Calculated properties

formula, space group, system, method, remark, result
monoclinic YSc3In2P6, C2/m, -, DFT (LDA), -, density of states within about 0.4 eV of the Fermi level 0.226 states/eV per atom
B2 LiHg, -, "neutral interstitial H, supercell size: 32 atoms", DFT-PBE, -, density of states within about 0.4 eV of the Fermi level 0.311 states/eV per atom
tetragonal Zr2PtZn, P4mm, "Al substituting for Zn, Al doping level: 25%", DFT-PBEsol, -, density of states within about 0.4 eV of the Fermi level 0.597 states/eV per atom
tetragonal CSi9, I-4m2, "neutral vacancy on the C sublattice, supercell size: 50 atoms", GFN1-xTB (tight binding), -, density of states within about 0.4 eV of the Fermi level 0.175 states/eV per atom
hexagonal CaCoAuAl9, P-6m2, "Si substituting for Al (10-fold site), on 1 of 18 sublattice sites", DFT-PBEsol, -, density of states within about 0.4 eV of the Fermi level 0.393 states/eV per atom
eta2-AlCu, C2/m, -, DFT-PBEsol, -, density of states within about 0.4 eV of the Fermi level 0.198 states/eV per atom
ζ′-Au5Sn, -, -, DFT-PBEsol, -, density of states within about 0.4 eV of the Fermi level 0.270 states/eV per atom
ordered Hf0.5Ti0.5Se2, -, two-dimensional structure, AM05, doubtful, density of states within about 0.4 eV of the Fermi level 0.184 states/eV per atom
C54 TiSi2, Fddd, "Ga substituting for Si, 25% Ga", LAK, -, density of states within about 0.4 eV of the Fermi level 0.470 states/eV per atom
A15 triniobium aluminide, -, "Zn substituting for Al, Zn doping level: 25%", DFT-PBE, -, density of states within about 0.4 eV of the Fermi level 1.310 states/eV per atom
rhombohedral ordered Sn0.1Ge0.7Si0.2, R3m, "Ga substituting for Si (next to 4 Ge), Ga doping level: 25%", GFN1-xTB (tight binding), -, density of states within about 0.4 eV of the Fermi level 0.157 states/eV per atom
rhombohedral Zr2CN, R-3m, -, DFT-PBEsol, -, density of states within about 0.4 eV of the Fermi level 0.255 states/eV per atom
monoclinic Ta6NbRu5Cu2, Pm, "Au substituting for Ru (site 3 of 5), on 1 of 10 sublattice sites", DFT-r2SCAN, -, density of states within about 0.4 eV of the Fermi level 0.610 states/eV per atom
zinc-blende gallium bismuthide, -, -, AM05, -, density of states within about 0.4 eV of the Fermi level 0.107 states/eV per atom
Zr2ScN3, Immm, -, DFT-PBEsol, -, "density of states within about 0.4 eV of the Fermi level 0.260 states/eV per atom; Drude plasma energy (mean over directions) 7.022 eV; resistivity times mean free path, ρλ (mean over directions) 9.356 10⁻¹⁶ Ω m²; energy of mixing from ZrN and ScN in the Fm-3m structure -36.20 meV/atom"
trigonal Hf2Zr3TiN6, P3m1, -, optB86b-vdW, -, density of states within about 0.4 eV of the Fermi level 0.337 states/eV per atom
monoclinic AgCu2Sn, P2_1/m, "Fe substituting for Cu (next to 2 Ag, 6 Cu and 4 Sn), Fe doping level: 6.25%", DFT (LDA), -, density of states within about 0.4 eV of the Fermi level 0.324 states/eV per atom; spin polarisation near the Fermi level -18.69 %; net spin moment of the cell 2.147 μB; largest spin moment on one atom 2.015 μB
trigonal Sn3CSi12, P3m1, -, DFT-PBEsol, -, density of states within about 0.4 eV of the Fermi level 0.155 states/eV per atom; energy of mixing from SnSi3 and CSi3 in the P3m1 structure 11.48 meV/atom
orthorhombic PdPtSiGe, Pmc2_1, -, LDA (VWN), -, density of states within about 0.4 eV of the Fermi level 0.275 states/eV per atom
Cu2BiSb, P-6m2, "Cd substituting for Bi, under -2% of biaxial strain in the (0001) plane, 25% Cd", DFT-PBE, -, density of states within about 0.4 eV of the Fermi level 0.357 states/eV per atom
orthorhombic copper(I) selenide, Cmcm, "As substituting for Se, As doping level: 25%", PBE+D3(BJ)+SOC, -, density of states within about 0.4 eV of the Fermi level 0.186 states/eV per atom
Sb, C2/m, "Sn substituting for Sb, under -1% of biaxial strain in the (10-10) plane, 3.12% Sn", DFT-PBE, -, density of states within about 0.4 eV of the Fermi level 0.243 states/eV per atom
hexagonal ordered W0.5Mo0.5N, P6_3/mmc, "S substituting for N, on 1 of 16 sublattice sites", DFT-PBEsol, -, density of states within about 0.4 eV of the Fermi level 0.441 states/eV per atom
monoclinic Sn2AuAg4In5, Cm, -, DFT-r2SCAN, -, density of states within about 0.4 eV of the Fermi level 0.385 states/eV per atom
B2 MgAg, Pm-3m, -, DFT-r2SCAN, -, density of states within about 0.4 eV of the Fermi level 0.273 states/eV per atom
ScAl, R-3m, "neutral H interstitial, under +4.5% of biaxial strain in the (111) plane, 32-atom cell", DFT-r2SCAN, -, density of states within about 0.4 eV of the Fermi level 0.554 states/eV per atom
hexagonal Fe6GaBi, P-6m2, "neutral vacancy on the Fe sublattice (site 2 of 2), supercell size: 24 atoms", DFT-r2SCAN, -, density of states within about 0.4 eV of the Fermi level 0.525 states/eV per atom; spin polarisation near the Fermi level -33.69 %; net spin moment of the cell 43.89 μB; largest spin moment on one atom 2.763 μB
trigonal NbMo2S3Se3, P3m1, "neutral vacancy on the S sublattice (site 1 of 3), supercell size: 36 atoms", SCAN, -, density of states within about 0.4 eV of the Fermi level 0.240 states/eV per atom
InLiO, P4/mmm, -, DFT-r2SCAN, -, density of states within about 0.4 eV of the Fermi level 0.140 states/eV per atom
CuGaS2, Pmn21, "neutral S vacancy (next to 1 Cu and 3 Ga), 32-atom cell", DFT-PBE, -, density of states within about 0.4 eV of the Fermi level 0.238 states/eV per atom
LuSi2, P6/mmm, -, DFT-PBE, -, density of states within about 0.4 eV of the Fermi level 0.474 states/eV per atom
RuCo2NiSi8, P4/mmm, "Au substituting for Co, 1 in 4", DFT-PBEsol, -, density of states within about 0.4 eV of the Fermi level 0.294 states/eV per atom